Simulation summary

We ran RPBE on NbTl3Se4 [I-43m] and found that its mean atomic volume is 35.4 Å³/atom. We ran MACE-MPA-0+D3(BJ) (machine-learned potential) on In2PI [R3m] (1 GPa) and found that its mean atomic volume is 30.4 Å³/atom. When TiHf2S6 [Immm] is calculated with MACE-MPA-0 (machine-learned potential) (remark: doubtful: it relaxed to a cell whose proportions differ from the given one's by over 8%), the mean atomic volume is 19.3 Å³/atom. We ran GFN1-xTB (tight binding) on Al3P2As [P3m1] (uniaxial [0001] strain of -0.5%) and found that its mean atomic volume is 21.4 Å³/atom. When Ti2MgO4 spinel [Fd-3m] is calculated with CHGNet 0.3.0 (machine-learned potential), the mean atomic volume is 11.1 Å³/atom. When TiSiC2 [R3m] (ε_biax = -2% in the (0001) plane) is calculated with PET-MAD-S 1.6+D3(BJ) (machine-learned potential), the mean atomic volume is 11.2 Å³/atom. We ran DFT (PBE) on Mn2AgLiO4 [P2/m] (nonmagnetic calculation) and found that its mean atomic volume is 10.9 Å³/atom. We ran SevenNet-l3i5 (machine-learned potential) on Pd6FeMn [P4/mmm] and found that its mean atomic volume is 15.0 Å³/atom.